* hexagonal Mg3NiPd2In3 (space group P-62m): r2SCAN L* (CIELAB colour) 83, CIELAB a* 5, b* (CIELAB color) 5, chroma (C*ab) 7
* orthorhombic Fe3Sn (space group Pmmn): r2SCAN L* (CIELAB colour) 76, CIELAB a* 2, b* (CIELAB color) 1, chroma (C*ab) 2
* cubic V6MnNi (space group Pm-3): r2SCAN L* (CIELAB colour) 85, CIELAB a* 0.00, b* (CIELAB color) 7, chroma (C*ab) 7
* LaY2As3 (space group Immm): r2SCAN+rVV10 L* (CIELAB colour) 65, CIELAB a* 2, b* (CIELAB color) -1, chroma (C*ab) 2